Calculated properties

According to r²SCAN, a (101)-oriented surface of tetragonal Nb₅Ge₃ has an E_vac − E_F of 4.02 eV.

At the r²SCAN level, the (10-13) surface of K2F [P63/mmc] shows an E_vac − E_F of 2.15 eV.

According to r²SCAN, the (001) surface of YFe2Si2 [I4/mmm] has an E_vac − E_F of 2.49 eV.

According to r²SCAN, the (0001) surface of NaLuPt6Ag2B2 [P6/mmm] has an E_vac − E_F of 3.52 eV.

At the r²SCAN level, a (102)-oriented surface of tetragonal Ta₃Ru₈Al₅ [I4/mmm] shows an E_vac − E_F of 4.66 eV.

According to r²SCAN, a (201)-oriented surface of monoclinic Ti₄N₅ [C2/m] has an E_vac − E_F of 4.18 eV.

At the r²SCAN level, a (110)-oriented surface of tetragonal FeGa [P4/mmm] shows an E_vac − E_F of 4.55 eV.

At the r²SCAN level, a (301)-oriented surface of beta-tantalum [P4₂/mnm] shows an E_vac − E_F of 3.86 eV. As measured, Ta (body-centered cubic, Im-3m) has a work function of 4.12 eV (thermionic).

According to r²SCAN, the (101) surface of FeGe2 [I4/mcm] has an E_vac − E_F of 4.53 eV.

At the r²SCAN level, a (210)-oriented surface of tetragonal Y₂RuIr [P4/mmm] shows an E_vac − E_F of 3.01 eV.

At the r²SCAN level, a (011̄5)-oriented surface of rhombohedral ordered Hf₀.₇₅Zr₂.₂₅O [R32] shows an E_vac − E_F of 3.27 eV.

At the r²SCAN level, the (133) surface of Zr6CuAu2 [Fmmm] shows an E_vac − E_F of 3.88 eV.